Crystal & Symmetry & experimental value & Functional & Result \\
\hline
SnAl$_{3}$La$_{4}$ & Pmm2, No. 25 & - & DFT (r2SCAN) & nearest-neighbour Al–Al distance 2.68 Å; nearest-neighbour Al–Sn distance 2.78 Å; nearest-neighbour La–Al distance 3.33 Å; nearest-neighbour La–Sn distance 3.33 Å \\
YMg2Ga6 & P6/mmm & - & DFT (r2SCAN) & V/N 18.9 A^3/atom \\
CeK$_{3}$F$_{8}$ & Pm-3m, No. 221 & - & DFT (r2SCAN) & unscreened Drude plasma frequency ħω_p 0.60 eV; lowest plasmon excitation energy 0.80 eV; opaque-surface solar absorptance α$_{sol}$ 94 %; visible light transmittance of a 10 nm film 94 %; mean ε2 over 800–2500 nm (interband only, no Drude term) 0.82 \\
InCo$_{6}$Sc$_{12}$ & Im-3, No. 204 & - & DFT (r2SCAN) & magnetic polarization J 0.027 T; spin polarization at the Fermi level -34 % \\
Al$_{5}$Ga$_{3}$Ba$_{2}$ & Ibam, No. 72 & - & DFT (r2SCAN) & density of states at the Fermi energy 0.23 per eV per atom \\
Ga$_{2}$InLa$_{8}$ & C2/m, No. 12 & - & DFT (r2SCAN) & absolute value of the nuclear quadrupole coupling constant of gallium 30.4 MHz; maximum gallium nuclear quadrupole resonance (NQR) frequency 15.2 MHz \\
aluminum tribromide (AlBr$_{3}$) & P2$_{1}$/c, No. 14 & cohesive energy = 262 kcal/mol, or 2.84 eV per atom (298 K), density = 3.2 g/cm³ (monoclinic, 298 K) & r2SCAN+rVV10 & convex hull distance ΔE$_{hull}$ 26 meV per atom; cohesive energy 3.27 eV per atom; ρ$_{calc}$ 3.46 g/cc \\
In$_{2}$Ag$_{2}$CaBa & P-3m1, No. 164 & - & DFT (r2SCAN) & absolute value of the nuclear quadrupole coupling constant of indium 247 MHz; maximum indium nuclear quadrupole resonance (NQR) frequency 41.1 MHz \\